r²SCANh run on monoclinic Al₂₄Ga₇FeN₃₂ (Cm, monoclinic) finished: calculated density = 4.02 g/cm³, energy relative to competing phases = 11 meV per atom
r²SCAN run on Mn5SiB2 (I4/mcm) finished: calculated density = 6.64 g/cm³, energy relative to competing phases = 28 meV per atom, cohesive energy = 4.50 eV/atom, density of states at the Fermi level = 0.52 per eV per atom
r²SCAN run on Ca3N2 (P-3m1) finished: calculated density = 2.87 g/cm³, energy relative to competing phases = 87 meV per atom, cohesive energy = 4.03 eV/atom; vs measured: Ca3N2 (hexagonal): density 2.63 g/cm³ (290 K)
r²SCAN run on tetragonal Pt₂FeTa (I4/mmm, tetragonal) finished: calculated density = 17.49 g/cm³, energy relative to competing phases = 1 meV per atom, cohesive energy = 6.61 eV/atom, density of states at the Fermi level = 0.41 per eV per atom
r²SCAN run on MgZr4N5 (C2/m) finished: calculated density = 6.47 g/cm³, energy relative to competing phases = 29 meV per atom, cohesive energy = 6.65 eV/atom, density of states at the Fermi level = 0.25 per eV per atom
GGA-PBEsol run on C40 NbSi2 (P6222) finished: calculated density = 5.74 g/cm³, energy relative to competing phases = -231 meV per atom, density of states at the Fermi level = 0.38 per eV per atom; vs measured: density 5.66 g/cm³ (C40)
r²SCAN+rVV10 run on tetragonal BiTbO₂Cl₂ (P4/nmm, tetragonal) finished: calculated density = 7.39 g/cm³, energy relative to competing phases = 11 meV per atom
r²SCAN+rVV10 run on Ni2CrTe3 (P21/m) finished: calculated density = 6.93 g/cm³, energy relative to competing phases = 54 meV per atom, cohesive energy = 3.75 eV/atom, density of states at the Fermi level = 0.42 per eV per atom
r²SCAN run on Ruddlesden–Popper TiLaNaO₄, no spin finished: calculated density = 4.91 g/cm³, cohesive energy = 6.25 eV/atom
r²SCAN+rVV10 run on tetragonal Ga₂CuLiTe₄ (I-4, tetragonal) finished: calculated density = 5.35 g/cm³, energy relative to competing phases = 10 meV per atom, cohesive energy = 3.24 eV/atom
r²SCAN+rVV10 run on monoclinic Sn₂CuSb₃ (Cm, monoclinic) finished: calculated density = 6.70 g/cm³, energy relative to competing phases = 94 meV per atom, cohesive energy = 3.16 eV/atom, density of states at the Fermi level = 0.36 per eV per atom
r²SCAN run on cubic Ni₈Mn₅Ge₃ (Pm-3m, cubic) finished: calculated density = 8.22 g/cm³, energy relative to competing phases = 46 meV per atom, cohesive energy = 4.33 eV/atom, density of states at the Fermi level = 0.68 per eV per atom